Computed values

formula & system & theory & remark & result \\
\hline
a-Ga-Zn-O (cation ratio Ga:Zn = 1:1) & Ga atom (bonded to 4 O; 3.50 Å from the defect) at an O vacancy (charge +2; the missing O was bonded to 2 Ga and 1 Zn; nearest metals Zn at 2.0 Å, Ga at 2.2 Å, Ga at 2.9 Å, Zn at 3.3 Å and Ga at 3.5 Å) & DFT-r2SCAN & such values missed their lab check; a learned potential made the glass & C_Q (e²qQ/h) of ⁷¹Ga 18.3 MHz; asymmetry parameter η of the electric field gradient tensor 0.75 \\
wurtzite aluminum nitride & substitutional beryllium impurity at the aluminum site, charge 0, spin 1/2, about C3v symmetry, nucleus: Al with 4 N at 1.88 to 1.91 Å, 3.75 Å from the atom with the most spin, mean of 6 alike & DFT-HSE06 & the isotropic part lacks core polarization & a_iso(²⁷Al) -0.85 MHz; ²⁷Al anisotropic hyperfine constant b (A∥ = a + 2b) 0.35 MHz \\
bilayer of MoSiGeN4 (N-Si-N-Mo-N-Ge-N from the bottom) on MoSiGeN4 (N-Ge-N-Mo-N-Si-N from the bottom) sliding from AbBcBbA BaAcAaB to AbBcBbA CbBaBbC stacking & sites lettered from the bottom, anions in capitals & optB86b-vdW & not checked against measurements; this method probably binds layers somewhat too strongly & interlayer binding energy (in AbBcBbA BaAcAaB stacking) 30.05 meV/Å²; sliding barrier (out of AbBcBbA BaAcAaB stacking) 48.29 meV per unit cell; sliding barrier per area (out of AbBcBbA BaAcAaB stacking) 6.392 meV/Å²; sliding barrier (out of AbBcBbA CbBaBbC stacking) 0.52 meV per unit cell \\
an O vacancy holding one H in amorphous In-Al-Zn oxide (In:Al:Zn = 3:1:2) & charge -1, with H bonded to In at 1.80 Å, In at 2.38 Å, and 2.60 Å from the nearest O & DFT-r2SCAN & a learned potential made the glass; this method's wavenumbers just missed their lab check & top harmonic frequency among the H vibrations 1496 cm-1; Bader charge on H -0.47 e \\
Al diffusion along the Σ13 (31-40)[0001] symmetric tilt grain boundary in hcp Ru & - & DFT-r2SCAN & this method missed its lab check & [0001] diffusion activation energy, migration plus any defect formation 2.76 eV; [57̄20] diffusion activation energy, migration plus any defect formation 2.90 eV; minimum activation energy over directions, referenced to bulk diffusion -1.99 eV; ΔQ + E_seg for the direction of lowest activation energy, with ΔQ = Qgb − Q_bulk -2.73 eV \\
clean (100)-oriented TiN surface & P atom (in Cl2P; bonded to 2 Cl, and to Ti of the surface) of reacted PCl3 (split into Cl2P (on Ti) and Cl (on Ti)), coverage 0.86 per nm² & r2SCAN ΔSCF on r2SCAN+rVV10 geometries & not checked against measurements; other products may be lower & EB(P 2p3/2) + Φ(adsorbate-free surface) − EB(P 2p3/2 of P bonded to 3 Cl in gas-phase PCl₃) -6.92 eV; initial-state P 2p3/2 binding energy shift (vs. P bound to 3 Cl in gaseous PCl₃, work function of the adsorbate-free surface added) -3.36 eV; final-state (FS) term of the P 2p3/2 CLS (ref. P bound to 3 Cl in PCl₃ gas, adsorbate-free surface WF added) -3.56 eV \\
clean monoclinic ZrO₂(001) surface & etch step *OH + *OH → *O + H2O(g) (H2O forming from OH and a neighbouring OH; once the site has reacted with 2 HF), 1.07 nm² cell & HSE06-D3(BJ)//r2SCAN+rVV10 & not checked against measurements; a better way to the gas may need less; the initial surface may have a lower form; the surface is metastable, as it has a lower form & effective barrier (largest energy rise from an earlier to a later state along the pathway, including desorption) 2.37 eV \\
In diffusion along the Σ3 (112)[1-10] symmetric tilt grain boundary in bcc Mo & - & DFT-r2SCAN & this method missed its lab check & migration energy of the In–vacancy pair on Mo sites along [11̄0] 1.73 eV; migration energy of the In–vacancy pair on Mo sites along [111̄] 1.50 eV \\